r2SCAN+D3(BJ) predicts that a 2D sheet of WMoS3Se (Cm) (number of layers: 2) (remark: doubtful) has an ionization potential of 5.8 eV.
PBE0@PBE predicts that the (110) surface plane of H4NBr phase IV (d_slab = 11.2 Å) has an ionization potential of 6.8 eV.
PBEsol predicts that the (11-20) surface plane of ZrTe (P-6m2) (d_slab = 7.6 Å) has an ionization potential of 3.9 eV.
HSE06 predicts that the (11-20) surface plane of Ga2AlAs3 (P3m1) (d_slab = 8.1 Å) has an ionization potential of 5.5 eV.
PBE predicts that the (110) surface plane of MgO (Fm-3m) (d_slab = 9.0 Å) has an ionization potential of 4.7 eV. When MgO (Fm-3m) is measured, the ionisation energy is 6.7 eV (MIES).
LDA gives the (100) surface plane of Ga5P2As3 (Imm2) (d_slab = 3.9 Å) an ionization potential of 5.5 eV.
r2SCAN gives the (10-10) surface plane of hexagonal CsCdBr3 (d_slab = 13.2 Å) an ionization potential of 6.1 eV.
r2SCAN+SOC predicts that a (001) film of MgTe (about 12 Å thick, with Se for the outermost Te) has an ionization potential of 4.8 eV.
HSE06@PBE gives the (010) surface plane of ZrGe2SiO8 (Cmmm) (d_slab = 9.6 Å) an ionization potential of 8.2 eV.
PBE+D3(BJ) predicts that a 2D sheet of Mo2SeS3 (Cm) (number of layers: 2) (remark: doubtful) has an ionization potential of 5.3 eV.
PBEsol gives the (110) surface plane of zinc-blende InSb (F-43m) (d_slab = 4.6 Å) an ionization potential of 4.8 eV. Experimentally, it has an ionisation energy of 4.77 eV (single crystal, (110) face, photoelectric threshold).
r2SCAN+rVV10 predicts that the (10-10) surface plane of SiGe (P63mc) (13.6-Å-thick slab passivated with hydrogen) has an ionization potential of 4.5 eV.
WC gives a 2D sheet of Hf2TiS6 (C2/m) (1 layer thick) an ionization potential of 6.1 eV.
LDA gives a 2D sheet of SnSSe (Cm) (number of layers: 2) (remark: doubtful) an ionization potential of 6.3 eV.
PBEsol predicts that a sheet of SiC has an ionization potential of 5.1 eV.
PBE predicts that the (110) surface plane of coloradoite (HgTe) (d_slab = 6.9 Å) has an ionization potential of 4.5 eV. In experiments on HgTe (F-43m), the ionisation energy is 5.5 eV (photoelectric threshold).
r2SCAN gives the (001) surface plane of rutile GeO2 (P42/mnm) (d_slab = 8.7 Å) an ionization potential of 7.3 eV.
PBEsol+D3 predicts that the (100) surface plane of CaCdF4 (C2/m) (d_slab = 18.7 Å) has an ionization potential of 7.9 eV.
LDA predicts that the (100) surface plane of Al5PAs4 (I-4m2) (d_slab = 8.0 Å) has an ionization potential of 5.5 eV.
PBE gives the (010) surface of monoclinic ZrO2 (P21/c) (5.2 Å film) an ionization potential of 3.8 eV.
PBE gives the (001) surface plane of NaCl-type CsI (d_slab = 3.8 Å) an ionization potential of 5.3 eV. When CsI (Pm-3m) is measured, the ionisation energy is 6.4 eV (photoemission threshold).
PBE gives the (010) surface plane of TaNbO5 (P21/m) (d_slab = 9.6 Å) an ionization potential of 6.1 eV.
PBEsol predicts that a sheet of Bi2InSbTe6 (remark: doubtful) has an ionization potential of 5.1 eV.
HSE06 predicts that the (110) surface of zinc-blende AlP (F-43m) (9.7 Å film) has an ionization potential of 6.3 eV.